Crystal	Symmetry	Case	Theory	Remark	Result
rock salt-type AlN:Y (33.3% of cations)	-	stress-free, one quasi-random Al32Y16N48 cell	DFT (PBEsol)	not checked against measurements	lattice constant a 4.423 angstrom
Bi3Se4	R-3m, rhombohedral	-	r2SCAN meta-GGA	without dispersion, so weakly bound layers or chains may lie too far apart	lattice parameter a (hexagonal setting) 4.330 angstrom; c-axis length of the hexagonal unit cell 38.970 angstrom
anatase TiO2 co-doped with 1 Ga and 1 Ta on Ti sites per 8 formula units	-	lowest arrangement found, stress-free, space group P-42m, the ideal anatase cell's axes a ≤ b	DFT (PBEsol)	not checked against measurements	a 3.774 angstrom; unit-cell dimension b 3.774 angstrom; c-axis lattice constant 9.717 angstrom; V per formula unit 34.60 Å3
GaN in the NaCl (B1) structure containing 4.17% magnesium and 4.17% titanium on the metal sites	-	stress-free, one quasi-random Ga44Mg2Ti2N48 cell	r2SCAN meta-GGA	not checked against measurements	lattice constant a 4.226 angstrom